{"formula": "RhCu5", "sg": "R32", "xc": "DFT-r2SCAN", "atomic volume [Å3/atom]": 12.0}
{"formula": "Cd5ZnSe3Te3", "sg": "P3m1", "xc": "DFT-PBEsol", "remark": "doubtful: the gap is so narrow that the bands may be inverted", "electron effective mass m* [m_e]": 0.05}
{"formula": "ordered In0.25Ga0.75S", "sg": "No. 160", "xc": "MS0", "theoretical electronic band gap [eV]": 1.74}
{"formula": "La2GeCl2", "sg": "R-3m", "xc": "rev-vdW-DF2", "atomic volume [Å3/atom]": 30.4}